compound & space group & functional & formation enthalpy [eV/atom] \\
\hline
Al4SbN3 & P21 & DFT (r2SCAN) & -0.90 \\
Al4GaP2As3 & Imm2 & SOGGA & -0.37 \\